compound & space group & system & functional & remark & result \\
\hline
CuCrS$_{2}$ & R3m & H$_{i}^{×}$ defect, 28-atom cell & PBEsol+U & - & net spin moment of the cell 21.99 μB; largest spin moment on one atom 2.915 μB \\
monoclinic NaOH & P21/m & neutral H interstitial, 24-atom cell & GGA-PBEsol & doubtful & net spin moment of the cell 0.375 μB; largest spin moment on one atom 0.036 μB \\
InGaTe2 & I4/mcm & Sn substituting for Ga, 1 in 8 & HSE & doubtful & net spin moment of the cell 1 μB \\
wurtzite SiC & - & Li$_{i}^{×}$ defect, 36-atom cell & LDA & doubtful & net spin moment of the cell 0.002 μB; largest spin moment on one atom 0.000 μB \\
Ca$_{4}$Te$_{3}$Se & Pm$\bar{3}$m & Te$_{Ca}^{×}$ defect (next to 6 Te), 32-atom cell & revPBE & doubtful: the moment doesn't fit the electron count, so bands are partly filled on this k-mesh & net spin moment of the cell 1.373 μB; largest spin moment on one atom 0.649 μB \\
Ge$_{3}$Si$_{3}$N$_{8}$ & Imm2 & C$_{N}$ defect (site 4 of 4), 1 in 16 & GGA-PBEsol & doubtful & net spin moment of the cell 0.496 μB; largest spin moment on one atom 0.121 μB \\
InNbO4 & P2/c & Ti substituting for Nb, 1 in 4 & AM05+U & - & net spin moment of the cell 1 μB; largest spin moment on one atom 0.131 μB \\
Mo$_{4}$SSe$_{7}$ & P3m1 & V$_{Mo}^{×}$ defect (site 4 of 4), 36-atom cell & r²SCAN+D3(BJ) & doubtful: the moment doesn't fit the electron count, so bands are partly filled on this k-mesh & net spin moment of the cell 0.750 μB; largest spin moment on one atom 0.131 μB \\
SnSi5 & P3m1 & neutral Sn vacancy, 24-atom cell & LDA & doubtful & net spin moment of the cell 0.000 μB \\
Y$_{4}$AsO$_{4}$Cl & P2/m & N$_{O}$ defect (site 1 of 2), 25% N & LAK & doubtful: the moment doesn't fit the electron count, so bands are partly filled on this k-mesh & net spin moment of the cell 0.667 μB; largest spin moment on one atom 0.244 μB \\
Cd$_{6}$SSe$_{4}$Te & P3m1 & V$_{Cd}^{×}$ defect (site 6 of 6), 36-atom cell & GGA-PBE & doubtful: the moment doesn't fit the electron count, so bands are partly filled on this k-mesh & net spin moment of the cell 1.111 μB; largest spin moment on one atom 0.162 μB \\
SnSi$_{13}$ & R3 & V$_{Si}^{×}$ defect (site 1 of 5), 42-atom cell & r²SCAN & doubtful & net spin moment of the cell 0.500 μB; largest spin moment on one atom 0.035 μB \\
Cu$_{2}$InAlS$_{4}$ & I$\bar{4}$ & Co$_{Cu}$ defect (site 1 of 2), 1 in 8 & GGA-PBE & - & net spin moment of the cell 2.074 μB; largest spin moment on one atom 1.708 μB \\
ScGaGeSiO$_{7}$ & P1 & B$_{Ge}$ defect, 1 in 4 & r²SCAN+rVV10 & - & net spin moment of the cell 1 μB; largest spin moment on one atom 0.456 μB \\
anticotunnite Na$_{2}$S & - & V$_{Na}^{×}$ defect (3-fold site), 24-atom cell & GGA-PBEsol & - & net spin moment of the cell 0.926 μB; largest spin moment on one atom 0.094 μB \\
Sn$_{2}$Ge$_{3}$Si$_{3}$ & P3m1 & As$_{Si}$ defect (next to 1 Ge and 3 Si), 8.33% As & GGA-PBEsol & doubtful & net spin moment of the cell 0.214 μB; largest spin moment on one atom 0.013 μB \\
InAlN$_{2}$ & I$\bar{4}$2d & V$_{N}^{×}$ defect, 32-atom cell & r²SCAN & doubtful & net spin moment of the cell 0.375 μB; largest spin moment on one atom 0.023 μB \\
Cd$_{3}$Hg$_{2}$ZnTe$_{6}$ & P3m1 & In$_{Hg}$ defect (site 2 of 2), 25% In & LDA & doubtful & net spin moment of the cell 0.000 μB; largest spin moment on one atom 0.000 μB \\
Mg$_{2}$Cl$_{3}$Br & P3m1 & V$_{Cl}^{×}$ defect (site 2 of 3), 24-atom cell & PBE+D3(BJ) & - & net spin moment of the cell 1.005 μB; largest spin moment on one atom 0.034 μB \\
GaAlO$_{3}$ & R$\bar{3}$ & V$_{Al}^{×}$ defect, 40-atom cell & GGA-PBE & - & net spin moment of the cell 3 μB; largest spin moment on one atom 0.249 μB \\
AlTaO$_{4}$ & C2/m & N$_{O}$ defect (site 1 of 4), 1 in 24 & GGA-PBEsol & - & net spin moment of the cell 1 μB; largest spin moment on one atom 0.528 μB \\
TaSbO$_{5}$ & Pm & H$_{i}^{×}$ defect, 28-atom cell & revPBE & - & net spin moment of the cell 1 μB; largest spin moment on one atom 0.877 μB \\
Al$_{2}$NP & P3m1 & Mg$_{Al}$ defect (4-fold site), under +1% of biaxial strain in the (0001) plane (on the ordered crystal's own axes), 1 in 18 & SCAN & doubtful: the moment doesn't fit the electron count, so bands are partly filled on this k-mesh & net spin moment of the cell 0.589 μB; largest spin moment on one atom 0.057 μB \\
Al$_{3}$PAsSb & P3m1 & V$_{Sb}^{×}$ defect, 24-atom cell & GGA-PBEsol & doubtful & net spin moment of the cell 0.999 μB \\